Relaxed structures from a DFT study of Mn on Ga's site at the perfect basal screw dislocation in GaN (P63mc)

They can include metastable forms and reference structures, such as a clean host or a free molecule. Learned potentials proposed many of the starting structures, and made any amorphous part.

The defect in the dipole's cell (Ga287MnN288, charge +1, net moment 3 μB), relaxed in r2SCAN:
576
Lattice="16.6421 -15.5336 1.5917 16.5744 15.5336 -1.592 0 0 12.7345" pbc="T T T"
N 23.269 7.437 -0.697
Ga 10.368 8.075 -0.618
N 12.209 7.447 -0.471
Ga 21.431 8.093 -0.523
N 21.436 10.043 -0.498
Ga 12.215 10.661 -0.478
N 21.429 4.87 -0.418
Ga 12.22 5.496 -0.416
N 17.739 7.457 -0.412
Ga 15.898 8.091 -0.399
N 15.901 10.04 -0.398
Ga 17.739 10.681 -0.396
Ga 21.403 2.925 -0.263
N 15.906 4.863 -0.317
Ga 17.738 5.51 -0.33
N 17.735 12.631 -0.319
Ga 15.898 13.265 -0.29
N 12.204 2.261 -0.186
Ga 15.891 2.914 -0.152
N 17.726 2.27 -0.149
N 15.94 -0.319 0.128
Ga 17.766 0.326 0.101
N 21.459 -0.326 0.197
Ga 12.24 0.317 0.178
N 3.858 2.276 0.212
Ga 29.745 2.912 0.2
N 17.773 -2.902 0.323
Ga 15.93 -2.27 0.297
Ga 23.27 0.321 0.276
N 25.998 2.233 0.35
N 12.245 -2.919 0.388
Ga 21.466 -2.281 0.43
N 10.43 -0.324 0.376
Ga 10.412 -2.268 0.531
Ga 7.608 2.903 0.565
N 7.611 4.854 0.617
Ga 26.048 5.49 0.624
N 10.402 -5.501 0.65
Ga 23.309 -4.861 0.672
N 23.3 -2.904 0.653
Ga 6.7 -4.845 0.935
Ga 24.201 8.087 0.875
N 27.016 -5.506 0.955
N 6.689 -2.892 0.964
Ga 24.215 2.893 0.997
N 24.215 4.839 0.961
Ga 9.443 5.486 0.969
N 9.431 7.44 0.959
Ga 27.031 -2.282 1.084
N 20.501 7.46 1.082
Ga 13.136 8.083 1.129
N 13.139 10.032 1.119
Ga 20.504 10.682 1.111
N 28.86 -2.924 1.216
Ga 4.853 -2.268 1.176
N 27.049 -0.336 1.247
N 9.392 2.248 1.244
N 13.147 4.858 1.2
Ga 20.497 5.514 1.176
N 14.976 7.451 1.193
Ga 18.66 8.097 1.173
N 18.664 10.045 1.187
Ga 14.977 10.673 1.197
Ga 6.643 0.352 1.321
N 18.664 4.87 1.266
Ga 14.981 5.502 1.262
N 14.976 12.623 1.286
Ga 18.658 13.269 1.282
N 4.836 -0.318 1.394
Ga 28.859 0.314 1.429
N 20.47 2.271 1.364
Ga 13.134 2.91 1.396
Ga 18.643 2.922 1.421
N 32.537 -0.319 1.466
Ga 1.149 0.329 1.487
N 14.969 2.268 1.454
N 15 -13.264 1.729
N 18.691 -0.317 1.721
Ga 15.002 0.32 1.703
Ga 20.509 0.338 1.735
Ga 18.677 -12.611 1.756
N 13.179 -0.324 1.783
N 28.809 2.26 1.78
Ga 4.793 2.928 1.845
N 18.695 -10.66 1.915
Ga 15.013 -10.031 1.923
N 15.01 -2.91 1.905
Ga 18.691 -2.269 1.909
Ga 26.986 2.905 1.943
N 13.175 -10.676 1.986
Ga 20.532 -10.021 2.004
N 15.005 -8.081 1.994
Ga 18.692 -7.44 2.012
N 18.696 -5.488 2.002
Ga 15.007 -4.86 1.993
N 20.531 -2.903 2.018
Ga 13.17 -2.273 1.953
N 24.305 -0.322 2.024
Ga 9.445 0.319 1.959
N 6.588 2.244 2.029
N 20.532 -8.071 2.101
Ga 13.165 -7.448 2.06
N 13.17 -5.5 2.074
Ga 20.536 -4.858 2.079
N 9.461 -8.095 2.23
N 9.463 -2.906 2.164
N 26.991 4.846 2.174
Ga 6.662 5.489 2.199
Ga 24.236 -7.454 2.311
N 24.243 -5.496 2.284
Ga 9.471 -4.855 2.255
Ga 24.254 -2.269 2.251
N 7.633 -5.494 2.503
Ga 26.083 -4.866 2.532
Ga 7.64 -2.254 2.545
N 23.268 7.442 2.486
N 26.073 -2.913 2.63
N 10.388 4.85 2.601
Ga 23.268 5.492 2.565
Ga 10.366 8.079 2.564
N 23.193 2.24 2.716
N 12.207 7.449 2.713
Ga 21.431 8.095 2.66
N 21.436 10.045 2.686
Ga 12.212 10.664 2.705
N 3.921 -2.901 2.767
Ga 29.782 -2.276 2.835
N 7.688 -0.311 2.758
Ga 26.062 0.313 2.835
Ga 10.377 2.906 2.834
N 21.427 4.877 2.765
Ga 12.219 5.497 2.768
N 17.738 7.458 2.772
Ga 15.897 8.092 2.785
N 15.9 10.041 2.787
Ga 17.738 10.682 2.788
Ga 21.397 2.931 2.916
N 15.904 4.864 2.867
Ga 17.737 5.51 2.852
N 17.732 12.632 2.865
Ga 15.894 13.266 2.894
N 29.785 -0.326 3.006
Ga 3.9 0.341 3.036
N 12.205 2.261 2.998
N 17.723 2.273 3.034
Ga 15.889 2.915 3.031
N 2.075 -0.315 3.054
Ga 31.61 0.322 3.075
N 17.755 -13.258 3.326
Ga 15.925 -12.618 3.336
N 15.928 -0.319 3.314
Ga 17.751 0.328 3.284
N 21.446 -0.32 3.378
Ga 12.242 0.316 3.361
Ga 23.243 0.357 3.432
N 3.858 2.277 3.396
Ga 29.744 2.913 3.381
N 15.934 -10.668 3.501
Ga 17.771 -10.025 3.513
N 17.769 -2.903 3.509
Ga 15.928 -2.269 3.482
N 25.999 2.243 3.53
N 21.461 -10.654 3.597
Ga 12.251 -10.034 3.602
N 17.769 -8.074 3.597
Ga 15.928 -7.443 3.586
N 15.932 -5.492 3.587
Ga 17.77 -4.855 3.584
N 12.247 -2.918 3.572
Ga 21.463 -2.275 3.609
N 10.431 -0.324 3.559
N 12.237 -8.085 3.659
Ga 21.464 -7.443 3.708
N 21.469 -5.487 3.688
Ga 12.243 -4.865 3.671
Ga 10.413 -2.268 3.714
Ga 7.608 2.904 3.749
Ga 10.398 -7.448 3.807
N 10.402 -5.499 3.833
N 23.3 -2.891 3.835
N 7.612 4.855 3.8
Ga 26.051 5.496 3.805
N 23.301 -8.088 3.881
Ga 23.308 -4.851 3.852
N 27.013 -5.501 4.137
Ga 6.7 -4.845 4.118
N 6.69 -2.892 4.147
N 24.218 4.855 4.147
N 9.429 7.445 4.142
Ga 24.201 8.09 4.057
Ga 24.221 2.914 4.168
Ga 9.442 5.489 4.153
Ga 27.024 -2.274 4.261
N 20.5 7.464 4.266
Ga 13.134 8.085 4.312
N 13.136 10.036 4.303
Ga 20.504 10.682 4.295
N 28.853 -2.92 4.399
Ga 4.854 -2.269 4.359
N 27.035 -0.327 4.423
N 9.392 2.248 4.427
N 13.147 4.859 4.383
N 18.662 4.874 4.45
Ga 14.98 5.503 4.446
Ga 20.495 5.521 4.356
N 14.975 7.453 4.377
Ga 18.659 8.099 4.356
N 18.664 10.047 4.37
Ga 14.975 10.675 4.38
Ga 6.643 0.352 4.504
N 20.462 2.278 4.548
N 14.969 12.626 4.47
Ga 18.658 13.269 4.464
N 4.837 -0.318 4.578
Ga 28.849 0.316 4.607
N 14.969 2.269 4.639
Ga 13.134 2.911 4.58
Ga 18.637 2.927 4.603
N 32.529 -0.318 4.653
Ga 1.145 0.329 4.672
N 14.999 -13.264 4.912
Ga 18.678 -12.611 4.941
N 18.679 -0.317 4.904
Ga 15 0.321 4.89
Ga 20.49 0.345 4.904
N 13.178 -0.324 4.969
N 28.808 2.261 4.963
Ga 4.793 2.928 5.028
N 18.695 -10.659 5.1
Ga 15.013 -10.03 5.107
N 15.01 -2.909 5.09
Ga 13.17 -2.272 5.137
Ga 18.69 -2.268 5.092
Ga 9.445 0.319 5.143
Ga 26.988 2.911 5.118
N 13.176 -10.675 5.17
Ga 20.532 -10.019 5.188
N 15.006 -8.081 5.178
Ga 13.166 -7.447 5.243
Ga 18.692 -7.438 5.196
N 18.697 -5.486 5.186
Ga 15.007 -4.859 5.177
N 20.532 -2.899 5.204
N 24.301 -0.313 5.225
N 6.588 2.244 5.213
N 20.533 -8.067 5.286
N 13.17 -5.499 5.258
Ga 20.536 -4.855 5.262
N 9.463 -2.905 5.348
N 9.463 -8.09 5.413
Ga 9.471 -4.854 5.439
Ga 24.252 -2.258 5.434
N 26.991 4.85 5.357
Ga 6.661 5.49 5.381
Ga 24.235 -7.448 5.494
N 24.24 -5.487 5.468
N 7.633 -5.492 5.687
Ga 26.081 -4.861 5.714
Ga 7.64 -2.254 5.728
Ga 23.267 5.499 5.747
N 23.268 7.446 5.671
Ga 10.365 8.082 5.748
N 26.07 -2.907 5.811
N 10.387 4.851 5.784
Ga 21.43 8.096 5.844
N 7.688 -0.311 5.942
N 23.182 2.26 5.893
N 21.426 4.886 5.948
N 12.206 7.451 5.896
N 21.435 10.046 5.87
Ga 12.209 10.667 5.889
N 3.921 -2.9 5.95
Ga 29.774 -2.275 6.018
Ga 26.05 0.325 6.008
Ga 10.377 2.907 6.017
Ga 12.219 5.499 5.951
Ga 17.737 5.513 6.036
N 17.738 7.46 5.956
Ga 15.897 8.093 5.968
N 15.9 10.042 5.969
Ga 17.738 10.682 5.971
N 17.733 12.632 6.048
Ga 21.386 2.947 6.094
N 15.904 4.865 6.051
Ga 15.895 13.266 6.076
N 2.075 -0.314 6.237
N 29.763 -0.324 6.194
Ga 3.9 0.341 6.218
N 12.204 2.262 6.182
N 17.723 2.275 6.22
Ga 15.888 2.916 6.216
Ga 31.598 0.321 6.261
N 17.753 -13.258 6.51
Ga 15.923 -12.619 6.52
N 15.931 -0.318 6.502
Ga 12.241 0.317 6.546
Ga 17.754 0.331 6.471
N 21.429 -0.316 6.551
Ga 23.194 0.394 6.569
N 3.858 2.277 6.579
Ga 29.74 2.911 6.565
N 15.934 -10.669 6.686
Ga 17.771 -10.024 6.697
N 17.772 -2.9 6.696
Ga 15.928 -2.269 6.667
N 10.431 -0.324 6.744
N 25.997 2.248 6.71
N 21.461 -10.654 6.78
Ga 12.252 -10.033 6.785
N 12.237 -8.085 6.843
N 17.769 -8.073 6.781
Ga 15.928 -7.442 6.77
N 15.933 -5.491 6.772
Ga 17.77 -4.853 6.769
N 12.246 -2.918 6.756
Ga 21.462 -2.269 6.791
Ga 21.464 -7.438 6.892
N 21.471 -5.477 6.874
Ga 12.243 -4.864 6.855
Ga 10.412 -2.267 6.898
Ga 7.608 2.904 6.932
Ga 10.398 -7.447 6.991
N 10.403 -5.498 7.018
Ga 23.311 -4.845 7.039
N 23.306 -2.87 7.029
N 7.611 4.855 6.983
Ga 26.053 5.498 6.987
N 23.3 -8.086 7.063
Ga 24.201 8.091 7.242
N 27.01 -5.496 7.321
Ga 6.7 -4.845 7.301
N 6.69 -2.892 7.33
Ga 24.228 2.919 7.332
N 24.217 4.854 7.331
Ga 9.443 5.488 7.336
N 9.43 7.443 7.325
Ga 27.01 -2.276 7.446
Ga 4.854 -2.268 7.542
Ga 20.496 5.519 7.543
N 20.501 7.462 7.452
Ga 13.135 8.085 7.495
Ga 18.659 8.099 7.541
N 13.138 10.036 7.484
Ga 20.504 10.683 7.478
N 28.842 -2.914 7.585
N 26.981 -0.323 7.626
N 9.392 2.249 7.611
N 13.147 4.859 7.566
N 18.663 4.875 7.634
Ga 14.98 5.504 7.63
N 14.975 7.453 7.56
N 18.664 10.047 7.554
Ga 14.976 10.675 7.563
Ga 18.658 13.269 7.647
Ga 6.643 0.352 7.688
N 20.465 2.283 7.73
N 14.972 12.625 7.652
N 4.837 -0.318 7.761
N 32.53 -0.318 7.831
Ga 28.829 0.314 7.798
N 14.969 2.27 7.823
Ga 13.133 2.912 7.764
Ga 18.635 2.929 7.789
Ga 1.145 0.329 7.853
N 14.995 -13.264 8.096
Ga 18.677 -12.611 8.124
N 18.698 -0.312 8.095
Ga 15 0.322 8.075
Ga 20.507 0.358 8.084
N 28.799 2.258 8.148
N 13.178 -0.323 8.154
Ga 4.792 2.927 8.211
N 18.695 -10.659 8.283
Ga 15.012 -10.031 8.29
N 15.009 -2.909 8.274
Ga 13.169 -2.272 8.321
Ga 18.692 -2.265 8.279
Ga 9.445 0.319 8.326
Ga 26.982 2.912 8.302
N 13.174 -10.677 8.355
Ga 20.532 -10.02 8.37
N 15.005 -8.081 8.361
Ga 13.165 -7.447 8.427
Ga 18.693 -7.436 8.379
N 13.17 -5.499 8.442
N 18.7 -5.481 8.37
Ga 15.007 -4.859 8.361
Ga 20.539 -4.85 8.45
N 20.54 -2.881 8.396
N 6.588 2.244 8.396
N 20.532 -8.069 8.467
N 9.463 -2.905 8.532
N 24.221 -0.27 8.5
N 26.988 4.848 8.541
N 9.462 -8.09 8.597
N 24.242 -5.491 8.649
Ga 9.471 -4.854 8.623
Ga 6.661 5.488 8.565
Ga 24.236 -7.452 8.675
Ga 24.234 -2.28 8.653
N 7.633 -5.492 8.871
Ga 26.079 -4.861 8.9
Ga 7.64 -2.254 8.912
Ga 23.268 5.497 8.931
N 23.267 7.443 8.855
Ga 10.367 8.078 8.93
N 26.059 -2.897 9.001
N 10.388 4.85 8.967
Ga 21.43 8.097 9.028
N 3.921 -2.9 9.134
N 7.687 -0.311 9.126
N 23.184 2.188 9.071
N 21.433 4.868 9.132
Ga 12.219 5.498 9.135
N 12.207 7.449 9.08
N 17.738 7.459 9.14
N 21.435 10.046 9.053
Ga 12.214 10.664 9.072
Ga 29.779 -2.274 9.201
Ga 10.377 2.906 9.2
N 15.905 4.865 9.234
Ga 17.737 5.512 9.221
Ga 15.897 8.092 9.152
N 15.9 10.041 9.152
Ga 17.739 10.682 9.155
N 17.734 12.632 9.231
Ga 26.083 0.335 9.263
Ga 21.382 2.929 9.285
Ga 15.896 13.266 9.259
N 2.075 -0.314 9.418
N 29.773 -0.324 9.367
Ga 3.9 0.341 9.402
Ga 31.605 0.322 9.439
N 12.204 2.262 9.365
N 17.725 2.276 9.404
Ga 15.888 2.916 9.4
N 17.753 -13.258 9.693
Ga 15.923 -12.618 9.702
N 15.937 -0.318 9.684
N 21.542 -0.275 9.725
Ga 12.24 0.317 9.73
Ga 17.759 0.333 9.656
Ga 29.739 2.912 9.749
N 3.858 2.277 9.762
N 15.934 -10.669 9.869
Ga 17.771 -10.024 9.88
N 12.245 -2.919 9.939
N 17.771 -2.901 9.877
Ga 15.928 -2.269 9.85
N 10.43 -0.324 9.927
Mn 23.292 0.417 9.878
N 25.995 2.249 9.903
N 21.461 -10.654 9.963
Ga 12.251 -10.033 9.969
N 12.236 -8.086 10.026
N 17.769 -8.073 9.963
Ga 15.928 -7.443 9.953
N 15.933 -5.492 9.955
Ga 12.242 -4.865 10.039
Ga 17.77 -4.854 9.952
Ga 21.485 -2.28 9.984
Ga 21.462 -7.447 10.074
N 21.468 -5.49 10.055
Ga 10.412 -2.267 10.082
Ga 7.608 2.904 10.116
N 23.301 -8.088 10.246
Ga 10.396 -7.449 10.176
N 10.402 -5.5 10.202
Ga 23.308 -4.872 10.226
N 23.299 -2.914 10.217
N 7.612 4.854 10.167
Ga 26.049 5.487 10.172
Ga 24.2 8.089 10.427
N 27.014 -5.5 10.5
Ga 6.7 -4.844 10.486
N 6.69 -2.892 10.514
N 24.209 4.831 10.507
Ga 9.443 5.487 10.52
N 9.432 7.441 10.509
Ga 27.028 -2.278 10.638
Ga 24.218 2.898 10.56
N 20.502 7.458 10.633
Ga 4.853 -2.268 10.726
N 13.147 4.858 10.75
Ga 20.499 5.514 10.729
N 14.976 7.452 10.744
Ga 13.136 8.083 10.679
Ga 18.661 8.097 10.725
N 13.139 10.032 10.668
N 18.665 10.045 10.737
Ga 14.978 10.673 10.747
Ga 20.504 10.682 10.663
N 28.856 -2.921 10.766
N 27.051 -0.331 10.811
N 9.392 2.248 10.794
N 18.665 4.871 10.817
Ga 14.981 5.502 10.814
N 14.977 12.623 10.836
Ga 18.658 13.269 10.832
N 4.836 -0.318 10.944
Ga 6.643 0.352 10.871
N 20.469 2.272 10.918
Ga 13.134 2.911 10.947
N 32.533 -0.318 11.013
Ga 1.147 0.329 11.036
Ga 28.865 0.316 10.985
N 14.969 2.269 11.006
Ga 18.64 2.924 10.974
N 14.995 -13.264 11.279
Ga 18.677 -12.611 11.307
N 13.179 -0.324 11.336
N 18.719 -0.316 11.262
Ga 15.001 0.321 11.257
Ga 20.534 0.349 11.3
N 28.808 2.26 11.333
Ga 4.792 2.927 11.395
N 13.174 -10.677 11.537
N 18.694 -10.66 11.466
Ga 15.012 -10.031 11.474
N 15.005 -8.081 11.545
Ga 15.007 -4.859 11.545
N 15.009 -2.91 11.457
Ga 13.169 -2.273 11.504
Ga 18.695 -2.27 11.458
Ga 9.444 0.319 11.51
Ga 26.987 2.905 11.504
Ga 20.532 -10.022 11.554
Ga 13.165 -7.448 11.611
Ga 18.692 -7.439 11.563
N 13.17 -5.5 11.625
N 18.698 -5.485 11.553
Ga 20.538 -4.857 11.63
N 20.537 -2.894 11.565
N 24.32 -0.36 11.576
N 6.588 2.244 11.58
N 20.532 -8.072 11.652
N 9.462 -2.906 11.715
N 26.988 4.845 11.726
Ga 6.662 5.487 11.75
N 9.459 -8.098 11.781
N 24.246 -5.5 11.836
Ga 9.471 -4.855 11.806
Ga 24.266 -2.29 11.816
Ga 24.237 -7.457 11.862
N 7.632 -5.494 12.055
Ga 26.088 -4.873 12.086
Ga 7.639 -2.254 12.096
Ga 23.267 5.488 12.119
N 26.084 -2.923 12.184
N 10.388 4.85 12.151
N 3.921 -2.901 12.318
N 7.687 -0.311 12.309
N 23.197 2.209 12.254
Ga 29.784 -2.277 12.386
Ga 26.07 0.298 12.411
Ga 10.377 2.906 12.384
N 2.075 -0.315 12.603
N 29.789 -0.327 12.557
Ga 3.9 0.341 12.586
Ga 31.614 0.321 12.626
N 17.754 -13.258 12.876
Ga 15.923 -12.618 12.885
N 15.934 -10.669 13.052
N 21.461 -10.656 13.148
Ga 17.771 -10.025 13.064
N 17.769 -8.074 13.147
Ga 15.928 -7.443 13.136
N 15.933 -5.492 13.138
Ga 17.77 -4.855 13.136
Ga 12.25 -10.034 13.153
N 12.235 -8.086 13.21
N 21.468 -5.489 13.238
Ga 12.242 -4.866 13.222
Ga 21.463 -7.445 13.258
N 23.301 -8.091 13.432
Ga 10.396 -7.451 13.359
